{"formula": "amorphous In-Zn oxide (In:Zn = 1:2)", "case": "Zn atom (bonded to 4 O at 1.92 to 2.10 Å), defect-free, quenched sample 7", "xc": "HSE06 on r2SCAN geometries", "remark": "such values missed their lab check; a learned potential made the glass; the sign means little, as η is near 1", "⁶⁷Zn C_Q [MHz]": -19.8}
{"formula": "amorphous ternary oxide containing gallium and zinc in a mole ratio of 1 to 5", "case": "Zn atom (bonded to 4 O; 3.00 Å from the defect) at an O vacancy (charge +2; the missing O was bonded to 4 Zn; nearest metals Zn at 2.1 Å, Zn at 2.4 Å, Zn at 2.5 Å, Zn at 2.5 Å and Zn at 3.0 Å)", "xc": "LAK on r2SCAN geometries", "remark": "such values missed their lab check; a learned potential made the glass", "⁶⁷Zn C_Q [MHz]": 25.5}
{"formula": "amorphous Ga-Zn oxide (Ga:Zn = 1:2)", "case": "Zn atom (bonded to 4 O; 3.21 Å from the defect) at an O vacancy (charge +2; the missing O was bonded to 4 Zn; nearest metals Zn at 2.4 Å, Zn at 2.5 Å, Zn at 2.7 Å, Zn at 2.8 Å and Zn at 3.2 Å)", "xc": "r²SCAN", "remark": "such values missed their lab check; a learned potential made the glass; the sign means little, as η is near 1", "⁶⁷Zn C_Q [MHz]": -26.5, "EFG tensor asymmetry": 1}
{"formula": "amorphous In-Zn oxide (In:Zn = 1:5)", "case": "Zn atom (bonded to 4 O; 3.73 Å from the defect) at an O vacancy (charge 0; the missing O was bonded to 2 In and 2 Zn; nearest metals In at 1.2 Å, Zn at 2.0 Å, In at 2.5 Å, Zn at 2.7 Å and Zn at 3.6 Å)", "xc": "HSE06 on r2SCAN geometries", "remark": "such values missed their lab check; a learned potential made the glass", "⁶⁷Zn C_Q [MHz]": 15.3}
{"formula": "amorphous Ga-Zn oxide (Ga:Zn = 1:1)", "case": "Zn atom (bonded to 4 O; 3.47 Å from the defect) (the lower in coupling of 2 such) at an O vacancy holding one H (charge -1; as H on metal; the missing O was bonded to 2 Ga and 1 Zn; nearest metals Ga at 1.2 Å, Ga at 1.8 Å, Zn at 2.1 Å, Ga at 3.4 Å and Ga at 3.7 Å)", "xc": "HSE06 on r2SCAN geometries", "remark": "such values missed their lab check; a learned potential made the glass; metals trap two of the electrons; the sign means little, as η is near 1", "⁶⁷Zn C_Q [MHz]": -19.7}